DFT results

Within PBEsol on HSE06 geometries, the (Ca_{Al} + Ga_{Al}) complex in aluminum nitride (AlN) (charge +1, spin 1, about C1 symmetry, nucleus: Al with 4 N at 1.85 to 1.90 Å, 1.9 Å from the atom with the most spin) (remark: the isotropic part lacks core polarization) is found to have an isotropic ²⁷Al HFCC of -9.68 MHz and a b(²⁷Al) = (A_∥ − A_iso)/2 of 0.23 MHz.
The reaction In(CH3CN)2* + 3 F* → In vacancy + InF3(CH3CN)2(g) at a top In atom (originally bonded to 6 F) on InF3(01-12) surface (lateral cell area of 1.17 nm²) was studied in HSE06-D3(BJ)//r2SCAN+rVV10 (remark: not checked against measurements; a state may be metastable), where its ΔE_des of the etch product equals 3.96 eV.
A Pd_{Ga} center in gallium phosphide (GaP) (M_tot = 3 μ_B at q = 0, M_tot = 2 μ_B at q = -1) was studied in DD-r2SCAN (remark: the spin is unsure; from an extrapolated curve; such barriers missed their lab check, and real ones can be far lower), where its hole capture barrier E_b (classical, CCD, initial charge state q = -1) equals 0.61 eV.
the surface reaction Mo(HBr)(NH2)Br(ads) → Mo(NH2)Br(ads) + HBr(ads) on Mo/N-terminated β-Mo2N(001) was studied in harmonic transition-state theory on r2SCAN+rVV10//rev-vdW-DF2 (remark: the same calculation in rev-vdW-DF2 missed its lab check on barriers; the program warned about an electronic state), where its 300 °C reverse rate constant per site at unit coverages, log10(k/s⁻¹) equals 11.0.
BCl3 on fluorinated α-Al2O3(1-102) (8.2 terminal and 8.2 bridging F per nm²) (0.82 intact molecules per nm²) was studied in HSE06-D3//r2SCAN+rVV10 (remark: not checked against measurements; the surface is metastable, as it has a lower form; a bond of the surface opens), where its E_slab+ads − E_slab − E_ads,free equals -0.64 eV.
In_Se defect in a free-standing 1T-PtSe2 monolayer was studied in rev-vdW-DF2 (remark: an unsure charge correction; such values missed their lab check), where its (-1/-2) charge transition level above the VBM equals 2.10 eV, its (-1/-2) charge transition level below the CBM equals -0.79 eV and its (-1/-2) transition level referenced to vacuum equals -3.76 eV.
Within PBEsol on rescaled r2SCAN geometries, an unsupported (100) film with a thickness of 1.12 nm, made of tantalum carbide (TaC) (No. 225) (number of atomic layers N = 5) (remark: not checked against measurements) is found to have a per-atom excess energy E_exc vs. bulk (0 K) of 0.225 eV atom⁻¹ and an excess energy per unit nominal surface area at 0 K of 1.83 J m-2.
A Ga atom (with a share of the trapped electrons; neighbours O at 1.90, 1.96 and 1.99 Å; nearest metal Zn at 2.60 Å; 1.54 Å from the defect) at an O vacancy (charge 0; the missing O was bonded to 1 Ga and 2 Zn; nearest metals Ga at 1.5 Å, Zn at 1.6 Å, Zn at 2.5 Å, Ga at 3.2 Å and Ga at 3.5 Å) in a-Ga-Zn-O (cation ratio Ga:Zn = 5:1) was studied in r2SCAN (remark: such values missed their lab check; a learned potential made the glass), where its ⁷¹Ga quadrupolar coupling constant C_Q equals -26.5 MHz and its EFG tensor asymmetry equals 0.06.
A surface Hf atom (bonded to 3 O and 4 F, and to F of the adsorbate; 2.1 Å below the adsorbate-free surface's top heavy atom) beside intact adsorbed XeF2 on fluorinated (-111) surface of monoclinic HfO2 with 18.3 F atoms per nm² (θ = 0.76 nm⁻²) was studied in r2SCAN ΔSCF on r2SCAN+rVV10 geometries (remark: its lab check passed, but had no case like this; the surface is metastable, as it has a lower form; its calibration, in a metal, may not carry over; a bond of the surface opens; less sure for a transition metal in a compound), where its Hf 4f7/2 binding energy (referenced to the vacuum level of the adsorbate-free surface, calibrated to one measured line) equals 24.85 eV.
A Fe_{Al} center in Al7BN8 (No. 8) (ordered alloy, Wyckoff position 4b, coordinated by 4 N at an average distance of 1.90 Å) was studied in r2SCAN with HSE06 band edges (remark: less sure for a partly filled d or f shell; the host's gap may be too narrow; this method missed its lab check), where its (0/-1) charge transition level above the VBM equals 3.25 eV and its (0/-1) charge transition level below the CBM equals 1.83 eV.
Within RPBE//rev-vdW-DF2, the reaction Al(acac)Cl2* → Al(acac)Cl* + Cl* on Al/Cu-terminated η2-CuAl(001) (axes b < c < a) (acac: acetylacetonate) (remark: the saddle has no imaginary mode on a rigid slab) is found to have an E_a from the adsorbed reactant of 0.01 eV and a TS energy vs. gas-phase reactant of -0.48 eV.
Within HSE06, Ir on Cu's site in Cu2O (Pn-3m) is found to have a r_min(Ir–O), charge state q = +1 of 1.99 Å, a magnitude of the Ir displacement from its lattice site for defect charge +1 of 0.00 Å, a r_min(Ir–O), charge state q = 0 of 1.99 Å, a magnitude of the Ir displacement from its lattice site for defect charge 0 of 0.00 Å, a r_min(Ir–O), charge state q = -1 of 2.00 Å and a magnitude of the Ir displacement from its lattice site for defect charge -1 of 0.00 Å.
Within rev-vdW-DF2 on r2SCAN+rVV10 geometries, one Ar atom in glassy SnO2 (at one cell's bottleneck, in a ring of 5 Sn and 5 O atoms, centred 1.46 Å from the nearest atom of the undisturbed glass, closest contact Ar to O 2.46 Å) (remark: not checked against measurements; a learned potential made the glass; bonds of the glass change) is found to have a permeation barrier (highest point on the lowest-barrier path through the glass, relative to the free gas) of 4.04 eV and a bottleneck energy of the easiest diffusion path through the glass, relative to the most stable site of 2.86 eV.
An O atom (neighbours Zn at 1.83 Å (which has 3 O), Ga at 1.84 Å (4 O), In at 2.15 Å (6 O); 3.07 Å from the defect) at an O vacancy (charge +2; the missing O was bonded to 1 Ga and 3 Zn; nearest metals Ga at 2.3 Å, Zn at 2.6 Å, Zn at 3.1 Å, Zn at 3.5 Å and Ga at 3.6 Å) in low-density a-InGaZnO4 (ρ = 5.53 g/cm³) (spectral broadening 1 eV, measured ZnO peak used as the energy calibration standard) was studied in LAK with a full core hole on r2SCAN geometries (remark: not checked against measurements; a learned potential made the glass), where its absolute height of the 1st of 2 peaks in the oxygen K-edge absorption spectrum equals 0.91 Mb and its oxygen K-edge photoabsorption cross section at peak 2 of 2 equals 0.95 Mb.
Within PBEsol ΔSCF on r2SCAN+rVV10 geometries, a C atom (bonded to 3 F and C; C-F 1.34 to 1.37 Å, C-C 1.49 Å) of intact adsorbed hexafluoroacetylacetone (enol) on NH-terminated TiN(111) (1 ML of NH on the sites of the next N layer) (θ = 1.08 nm⁻²) (remark: its lab check passed, but had no case like this; an idealized termination; a bond of the surface opens) is found to have a BE(C 1s) relative to the Fermi edge with single-line experimental calibration of 292.14 eV.
Within RPBE at r2SCAN's lattice, interstitial H in hexagonal La2O3 (P-3m1) (charge -1, D3d symmetry, local vibrational mode: the 2nd highest of 3) is found to have a vibrational wavenumber in the harmonic approximation using a cell with 70 sites and a single k point of 723 cm-1.